Simulation summary

Formula & Symmetry & Case & Functional & Remark & Result \\
\hline
hydroxylated m-HfO2(-111) slab with 2.3 singly coordinated and 2.3 bridge-bonded OH groups per nm² of surface & - & surface O atom (bonded to H and Hf, and to Hf of the adsorbate; level with the adsorbate-free surface's top heavy atom) beside intact adsorbed Hf(NMe2)4, adsorbed at an areal density of 0.76/nm² & PBEsol ΔSCF on r2SCAN+rVV10 geometries & its lab check passed, but had no case like this; at best metastable, as a reacted form is lower & O 1s binding energy (referenced to the vacuum level of the adsorbate-free surface, calibrated to one measured line) 536.94 eV; O 1s core-level shift with respect to the substrate line 1.59 eV \\
the gas-phase dissociative ionization e⁻ + GaMe2(SiH3) → GaMe2 + SiH3⁺ + 2 e⁻ & - & - & ωB97M-V//ωB97X-D3(BJ) & not checked against measurements & reaction threshold energy from thermochemistry at 0 K 10.94 eV \\
S/Mo(110) with 4.8 S atoms nm⁻² adsorbed on the originally clean surface & - & 0.84 nm² slab cell & r2SCAN+rVV10 & - & number of severed backbonds in the slab cell 0.0 \\
gas-phase elimination of an atomic hydrogen anion from SnH(OH)3⁻ to leave Sn(OH)3 & - & - & ωB97M-V//ωB97X-D3(BJ) & not checked against measurements & dissociation energy (T = 0 K) 2.87 eV \\
the reaction Ni(CO)4* → Ni(CO)3* + CO* on Al/Ni-terminated NiAl(110) precovered with 3.2 CH3 per nm² & - & 0.94 nm² cell & RPBE//rev-vdW-DF2 & - & transition-state energy referenced to the vapour-phase reactant -0.18 eV \\
elemental silicon & Fd-3m, cubic & ordered substitutional alloy with C occupying 1/32 of the Si sites, Si31C (I-43m), uncharged cell, stretched in the [111] direction with all other strains free to relax & DFT (PBEsol) & - & true stress in tension at 13.8% strain 19.1 GPa; true stress in tension at 14.4% strain 19.3 GPa \\
LuAlSi & Cmcm, orthorhombic & at the r2SCAN equilibrium geometry, lattice constants ordered a < c < b & r2SCAN + Boltzmann transport with a constant relaxation time & this method missed its lab check on Hall coefficients for a constant mean free path; the mean Hall coefficient's sign depends on the scattering that is assumed; so anisotropic that a polycrystal's value can lie far from the mean & ordinary Hall coefficient R_0 at 295 K in a weak field parallel to a (negative for electron-like carriers) -2.40 ×10⁻¹⁰ m³/C; ordinary R_H (B ∥ b, B → 0, 295 K) -3.13 ×10⁻¹⁰ m³/C; initial slope dρ_H/dB of the ordinary Hall resistivity at 295 K for B ∥ c (negative if electron-like) 3.69 ×10⁻¹⁰ m³/C; ordinary Hall effect (OHE) coefficient averaged over orientations at 295 K (weak field, negative for electrons) -0.617 ×10⁻¹⁰ m³/C \\
TiCr2 & Fd-3m, cubic & - & hybrid DFT (HSE06) & not checked against measurements; this method has a lower state, which isn't used & ballistic conductance per unit area across the (001) plane 0.539 ×10¹⁵ S/m²; ballistic conductance per unit area across the (110) plane 0.555 ×10¹⁵ S/m²; ballistic conductance per unit area across the (111) plane 0.559 ×10¹⁵ S/m²; ballistic conductance per area, mean over all planes 0.554 ×10¹⁵ S/m² \\
nickel disilicide & Fm-3m, cubic & free-standing (111) slab, 1.24 nm thick,, 12-atomic-layer slab, Si-terminated on both sides, unrelaxed spacing of 0.78 Å to the subsurface Ni layer, ordered Cl adlayer of 8 atoms/nm² on the top surface & PBEsol on rescaled r2SCAN geometries & - & DOS(E_F) normalised by the number of atoms in the conductor 0.263 states/(eV atom) \\
gaseous diethyl ether (Et2O) & - & C atom (bonded to 3 H and C; one of 2 alike), free molecule & PBEsol ΔSCF on r2SCAN+rVV10 geometries & - & C 1s BE (vs. E_vac, one-point calibration to experiment) 290.65 eV; XPS chemical shift of C 1s vs. C bonded to 4 H in CH4(g) -0.19 eV \\
bare RuAl(110) & - & surface Al atom (bonded to 6 Ru and 4 Al, and to I of the adsorbate; level with the adsorbate-free surface's top heavy atom) beside reacted SiH2I2 (split into SiH (on Ru), H (on Ru), I (on Ru) and I (on Al and Ru)), coverage 1.00 per nm² & r2SCAN ΔSCF on r2SCAN+rVV10 geometries & its lab check passed, but had no case like this; other products may be lower & Al 2p3/2 core-level shift with respect to the substrate line 0.74 eV; initial-state part of BE(Al 2p3/2) − BE(substrate Al 2p3/2) 0.84 eV; final-state contribution to the Al 2p3/2 core-level shift relative to the substrate peak -0.10 eV \\
magnesia & - & C_O center, net charge -2 e & DFT (r2SCAN) & - & off-centre shift of carbon relative to the lattice site 0.00 Å \\